Simulation summary

[r2SCAN] amorphous phase of InGaZnO₄ (3 K/ps quench), O atom (bonded to 1 Ga and 2 Zn; 2.99 Å from the defect) at an O vacancy holding one H (charge -1; as H on metal; the missing O was bonded to 1 Ga and 3 Zn; nearest metals Zn at 2.0 Å, Ga at 2.0 Å, In at 2.1 Å, Zn at 2.8 Å and Ga at 2.9 Å) (remark: not checked against measurements; a learned potential made the glass; metals trap two of the electrons, and in HSE06 such forms are almost never as stable as charge +1; without the cell's charged background, about 0.2 eV higher per unit of positive charge; with the core hole its sign may differ): initial-state O 1s binding-energy shift (relative to its element's mean in the defect-free film) = -0.32 eV, initial-state O 1s binding-energy shift (relative to the same atom without the defect) = -0.26 eV